formula  case  method  remark  stable charge across the gap of amorphous In3GaZn2O8 [e]
F-decorated O vacancy near the interface of amorphous Al₂O₃ on amorphous In₃GaZn₂O₈  a-Al₂O₃ side of interface 1, d = 5.2 Å  HISS  one site in one model; shallow levels aren't counted  1
an O vacancy with added F near the interface of amorphous HfO2 on amorphous In3GaZn2O8  5.1 Å into the amorphous HfO2 from interface 1  hybrid DFT (HSE06)  one site in one model; shallow levels aren't counted  1